DFT results

formula  space group  functional  elastic constant C13 [GPa]  elastic constant C33 [GPa]  elastic constant C44 [GPa]  median energy of the optical transitions [eV]  Poisson's ratio (Hill average)
Sr2SI2  P-3m1  rev-vdW-DF2  10.23  26.16  7.02  6.521  0.269